single gas-phase pair of neutral Mn and Bi atoms, lowest state identified, spin-unrestricted SCF by scalar-relativistic MP2 (remark: unlike r2SCAN's) => number of excess majority-spin electrons at a distance of 0.7 Å 0.00, number of excess majority-spin electrons at a distance of 1.8 Å 2
gaseous ScOF, name: fluorooxoscandium by ωB97M-V//ωB97X-D3(BJ) => E(cation//cation) − E(cation//neutral) -0.70 eV, energy change on structural relaxation of the anion after vertical electron attachment -0.07 eV
GaN, O interstitial migration, path: the lowest for long-range travel within one plane, charge 0 by hybrid DFT (HSE06) (remark: not checked against measurements) => migration energy barrier 2.17 eV
t-HfO2:Cd (P42/nmc) with 3.12% Cd on the cation sublattice and 1.56% charge-compensating V_O on the O sublattice, σ = 0, single SQS configuration, Hf31CdO63 by r2SCAN+rVV10 => average AIM (Bader) charge of Cd 1.35 e, average AIM (Bader) charge of Hf 2.74 e, average AIM (Bader) charge of O -1.37 e
LuCu2 (No. 74), structure optimized with r2SCAN, axes chosen so that c > b > a by DFT-PBEsol => ballistic conductance per unit area across the (111) plane 0.689 ×10¹⁵ S/m²
aqueous conversion of [In(C2H3N3)(OH)(H2O)4]²⁺ (octahedral, singlet, ligand bound by 1 ring N, protonated at ring N) to [In(C2H3N3)(OH)(H2O)5]²⁺ (pentagonal bipyramidal, singlet, ligand bound by 1 ring N, protonated at ring N), balanced by liquid water; ligand, in any protonation state: 1,2,4-triazole by r2SCAN-D4/SMD//B3LYP-D4 with no outer waters (remark: not checked against measurements) => standard Gibbs energy change at 25 °C 5.7 kJ/mol
bare Mo(110), ordered monolayer of the amine C18H39N (R-NH2 → RNH2*, R = octadecyl) by r2SCAN+rVV10 on rev-vdW-DF2 geometries (remark: not checked against measurements; a small difference, which magnifies errors) => reaction energy ΔE_r per molecule inserted into the monolayer (from 3.58 to 4.09 molecules/nm², negative if downhill) -1.8 eV, reaction energy ΔE_r per molecule inserted into the monolayer (from 4.09 to 4.77 molecules/nm², negative if downhill) -2.1 eV
SiO2 on Si(001) (model 3), Si dangling bond (backed by three Si, a centre of the Pb family) with added F near the interface, 0.9 Å into the Si from interface 1 by DFT (r2SCAN) (remark: one site in one model; shallow levels aren't counted; a lower structure may be missing) => stable defect charge state q from VBM to CBM of Si 0.00 e